When Ti<sub>3</sub>C<sub>2</sub> [C2/m, no. 12] is calculated with DFT-r2SCAN, the L* value is 72, the CIELAB red-green coordinate a* is 2, the b* value is 3 and the metric chroma C*<sub>ab</sub> is 3.
When Co2SnGe [P21/c] is calculated with DFT-r2SCAN, the L* value is 72, the CIELAB red-green coordinate a* is 3, the b* value is 2 and the metric chroma C*<sub>ab</sub> is 3.
We ran DFT-r2SCAN on MgAg<sub>9</sub>In<sub>2</sub> [P4/mmm, no. 123] and found that its L* value is 92, its CIELAB red-green coordinate a* is 0.00, its b* value is 17 and its metric chroma C*<sub>ab</sub> is 17.
We ran DFT-r2SCAN on PdAl<sub>6</sub> [Cmcm, no. 63] and found that its L* value is 92, its CIELAB red-green coordinate a* is 0.00, its b* value is 2 and its metric chroma C*<sub>ab</sub> is 2.
We ran DFT-r2SCAN on ZrCo2Si2 [I4/mmm] and found that its L* value is 73, its CIELAB red-green coordinate a* is 1, its b* value is 3 and its metric chroma C*<sub>ab</sub> is 4.
When Ba<sub>2</sub>NiReO<sub>6</sub> [Fm-3m, no. 225] is calculated with r²SCAN+U, the L* value is 49, the CIELAB red-green coordinate a* is -2, the b* value is -5 and the metric chroma C*<sub>ab</sub> is 5.
We ran DFT-r2SCAN on FeNi<sub>2</sub> [I4<sub>1</sub>/amd, no. 141] and found that its L* value is 84, its CIELAB red-green coordinate a* is -1, its b* value is 1 and its metric chroma C*<sub>ab</sub> is 1.
When CeReH<sub>9</sub> [P6<sub>3</sub>/mmc, no. 194] is calculated with DFT-r2SCAN, the L* value is 41, the CIELAB red-green coordinate a* is 1, the b* value is -2 and the metric chroma C*<sub>ab</sub> is 3.
When Sr<sub>4</sub>Cu<sub>3</sub>In [Pmm2, no. 25] is calculated with DFT-r2SCAN, the L* value is 83, the CIELAB red-green coordinate a* is -3, the b* value is 14 and the metric chroma C*<sub>ab</sub> is 14.
When La4In [I4/m] is calculated with DFT-r2SCAN, the L* value is 87, the CIELAB red-green coordinate a* is -2, the b* value is 1 and the metric chroma C*<sub>ab</sub> is 2.
When Hf2Au3 [P4/nmm] is calculated with DFT-r2SCAN, the L* value is 75, the CIELAB red-green coordinate a* is -2, the b* value is -3 and the metric chroma C*<sub>ab</sub> is 3.
We ran DFT-r2SCAN on CuMgZn<sub>2</sub>S<sub>4</sub> [I-42m, no. 121] and found that its L* value is 39, its CIELAB red-green coordinate a* is -2, its b* value is -7 and its metric chroma C*<sub>ab</sub> is 7.
We ran DFT-r2SCAN on TiTaNb<sub>2</sub>C<sub>4</sub> [P2/m, no. 10] and found that its L* value is 67, its CIELAB red-green coordinate a* is 6, its b* value is 4 and its metric chroma C*<sub>ab</sub> is 7.
We ran r²SCAN+rVV10 on Sr<sub>2</sub>SbO<sub>2</sub>Te<sub>2</sub> [C2/m, no. 12] and found that its L* value is 58, its CIELAB red-green coordinate a* is 6, its b* value is 2 and its metric chroma C*<sub>ab</sub> is 7.
We ran DFT-r2SCAN on LaMo<sub>2</sub>B<sub>6</sub> [Immm, no. 71] and found that its L* value is 76, its CIELAB red-green coordinate a* is 0.00, its b* value is 6 and its metric chroma C*<sub>ab</sub> is 6.
We ran DFT-r2SCAN on CaTa<sub>2</sub>Al<sub>4</sub> [I4/mmm, no. 139] and found that its L* value is 76, its CIELAB red-green coordinate a* is -2, its b* value is 4 and its metric chroma C*<sub>ab</sub> is 5.